r²SCAN ΔSCF on HSE06 geometries run on a-HfO2-coated a-Al2O3, O atom (bonded to 2 Al at 1.75 to 1.76 Å and 1 Hf at 2.11 Å; 2.4 Å from the defect's centre; 0.9 Å into the amorphous Al2O3 from the interface) at interstitial H (charge -1; 0.2 Å into the amorphous HfO2 from the interface) in a stack (remark: atoms' shifts narrowly missed their lab check; one small model of the interface; includes a wider rearrangement of the stack) finished: O 1s BE shift (reference: mean peak position inside the amorphous Al2O3, defect absent) = 0.11 eV
LC-ωPBE-D3(BJ)/SMD//B3LYP-D4 run on NH3-mediated Sn–O bond scission in aqueous Sn(CH3)(OH)2-OSn(OH)2CH3 (a molecular model of a tin-oxo photoresist), 3 further explicit waters, etchant at 1 mol/L, a path on which the metal first binds the new group (remark: this method missed its lab check; the change with temperature is unreliable; the metal has fewer neighbors than in many solids, so may react far more easily than its film; the metal may hold too few waters; ωB97M-V's barriers on metals are below measured ones; forms with a further bridge, which can be much lower, were left out) finished: log10 of the Eyring rate constant per bond (s⁻¹) at 80 °C and 1 M etchant = 8.8
harmonic transition-state theory on optB88-vdW//rev-vdW-DF2 run on Cl elimination from adsorbed NiCl2 to adsorbed NiCl on Si-terminated NiSi2(111) already carrying 8.7 Cl/nm², 1.15 nm² cell (remark: the same calculation in rev-vdW-DF2 missed its lab check on clean surfaces' barriers; the surface itself rearranges; the saddle has no imaginary mode on a rigid slab) finished: log10 of the rate constant of the forward reaction in s⁻¹ at 200 °C = 7.4, log10 of the rate constant of the forward reaction in s⁻¹ at 300 °C = 8.4, log10 of the rate constant of the forward reaction in s⁻¹ at 400 °C = 9.1
PBEsol run on chlorine-terminated germanium (100)-(2×1) with one chlorine atom at each end of every dimer, band of the Ge-Cl stretch of Cl bonded to Ge (8 modes per cell), 1.3 nm² cell (remark: not checked against measurements; rough, from few k-points) finished: absolute IR intensity A per cell (E ∥ surface, both directions summed) = 150 km/mol
BEEF-vdW on rev-vdW-DF2 geometries run on bare Co(0001) surface, ordered monolayer of the thiol C11H22S (R-SH → RS* + ½ H2, R = undec-10-enyl), 4.76 molecules per nm², 1 per cell (remark: not checked against measurements) finished: monolayer formation energy per molecule from the uncoated substrate and the vapor (negative values favorable) = -1.86 eV, substrate work function before coating = 5.13 eV
rev-vdW-DF2 run on Mo(110), with half a layer of O in threefold hollows (2×1), band of the bend of NH bonded to two Mo and N (the higher in wavenumber of 2 such; one mode per cell) at the reacting site after the step N2H4 → NHNH2* + H* (N2H4 dissociates at a bond to H), 1.1 nm² cell (remark: such values missed their lab check in r2SCAN+rVV10; the product may have lower forms) finished: wave number (harmonic) = 1322 cm-1
HSE06 run on bixbyite indium oxide, defect pair of a Mg-on-In substitution and a F interstitial, charge -1, spin 1/2, on the In site with 6 O at a mean 2.18 Å, about C1 symmetry, nucleus: In with 6 O at 2.13 to 2.26 Å, 2.26 Å from the atom with the most spin (remark: a lower, rearranged state exists; the isotropic part lacks core polarization) finished: isotropic part of the ¹¹⁵In hyperfine interaction = -72.1 MHz, anisotropic ¹¹⁵In hyperfine interaction constant b (A∥ = a + 2b) = -2.44 MHz
LAK on r²SCAN geometries run on amorphous In-Zn-O with In:Zn = 1:1, In atom (bonded to 6 O; to 5 O without the defect; 3.94 Å from the defect) at interstitial H (charge -1; as a hydroxyl; nearest metals In at 2.6 Å, In at 2.7 Å, In at 3.2 Å, In at 3.2 Å and In at 3.4 Å) (remark: such values missed their lab check, which had only other elements; a learned potential made the glass; it may ionize in a larger cell; metals trap two of the electrons, and in HSE06 such forms are almost never as stable as charge +1) finished: C_Q(¹¹⁵In) = 116 MHz
HSE06 on r²SCAN+rVV10 geometries run on wurtzite-structure ZnO with 4.17% cation-site occupancy by zirconium and 4.17% charge-compensating metal-site vacancies, stress-free, one quasi-random Zn44Zr2O48 cell, uniform polarization reversal through the layered hexagonal structure finished: calculated E_gap (at the transition state) = 2.6 eV
PW6B95-D3(BJ)//ωB97X-D3(BJ) run on gas-phase ligand-exchange reaction CrO2Cl2 + SiH2Cl2 → CrH(O)2Cl + SiHCl3 (remark: not checked against measurements; a species has a lower, rearranged form) finished: enthalpy change of the reaction at 298 K = -4.2 kJ mol⁻¹
r²SCAN+rVV10 run on bare Cu2O(111), C atom (in C3H9Si; bonded to 3 H and Si; one of 3 alike) of reacted SiHMe3 (split into C3H9Si (on O) and OH (with O from the slab, with no bond to the surface)), coverage 0.81 per nm² (remark: another termination may be more stable; the surface is metastable, as it has a lower form; includes a rearrangement of the slab; other products may be lower) finished: min. C-H bond distance = 1.09 Å, maximum bond distance r_max(C–H) = 1.10 Å, length of the C–Si bond = 1.85 Å, height relative to the topmost heavy atom of the surface before adsorption = 2.4 Å
r2SCAN run on AlSb (F-43m) with Be on 6.25% of the Al sites (1.1×10²¹ cm⁻³), periodic array of neutral dopants, at the undoped r2SCAN+rVV10 lattice, no spin-orbit coupling (remark: not checked against measurements) finished: height of the L valley above the bottom of the conduction band in the pure host = 0.229 eV, change in L-valley energy upon doping, measured from the conduction band edge = -0.006 eV, energy of the zone-centre electron valley measured from the conduction-band edge, without doping = 0.626 eV, change in Γ-valley energy upon doping, measured from the conduction band edge = -0.018 eV
HSE06 run on MgO (magnesium oxide) (Fm-3m, #225), Pd-on-Mg substitution, neutral, 2 unpaired electrons finished: Pd self-force constant (same in all directions) = 17.2 eV/Å²
HSE06 on r²SCAN geometries run on amorphous In-Ga-Zn-O (In:Ga:Zn = 3:2:1), In atom (bonded to 5 O and 1 H; to 6 O without the defect; 2.36 Å from the defect) at an O vacancy holding one H (charge +1; as H on metal; the missing O was bonded to 3 In; nearest metals In at 2.0 Å, In at 2.5 Å, In at 3.2 Å, In at 3.3 Å and Ga at 3.5 Å) (remark: such values missed their lab check, which had only other elements; a learned potential made the glass) finished: C_Q(¹¹⁵In) = 237 MHz
rev-vdW-DF2 run on the reaction HCOOH* → COOH* + H* on Ir(111) precovered with 1.9 (EtCp) per nm², 1.61 nm² cell (remark: not checked against measurements) finished: ΔE_rxn (species adsorbed separately) = -0.65 eV
ωB97X-D3(BJ) run on gaseous Sc(NMe2)2(OH)⁺, doublet, cation of: bis(dimethylamido)(hydroxo)scandium finished: highest dimethylamido-group spin population (Hirshfeld) = 0.96, spin population (Hirshfeld) of the hydroxido ligand = 0.00